Simulation summary

- BiThSe (P4/nmm): r2SCAN+rVV10 net magnetization 0.0 μB per atom
- γ′-GaSe: r2SCAN+D4 net magnetization 0.0 μB per atom
- CuAl (P2_13): DFT-r2SCAN net magnetization 0.0 μB per atom
- ScSn5 (Cmcm): DFT-PBEsol net magnetization 0.0 μB per atom